{"formula": "dicalcium germanate", "sg": "Fddd, no. 70", "xc": "DFT-r2SCAN", "a-axis length [Å]": 6.308, "b lattice parameter [Å]": 10.11, "c [Å]": 12.24}
{"formula": "AgPSe", "sg": "Pnma", "case": "(100) surface, 18.4 Å film", "xc": "PET-MAD-S 1.6 (machine-learned potential)", "surface energy per unit area [J/m²]": 0.2}
{"formula": "ScMoO₂", "sg": "R3̄m, no. 166", "case": "(101̄0) surface plane, 8.7 Å film", "xc": "DFT-PBEsol", "theoretical bandgap energy [eV]": 0.0}
{"formula": "marcasite-type nickel diselenide", "sg": "Pnnm, no. 58", "case": "(1 0 0) surface plane, 4.8 Å film", "xc": "r²SCAN+rVV10", "density of states within about 0.2 eV of the Fermi energy [states/eV per atom]": 0.920}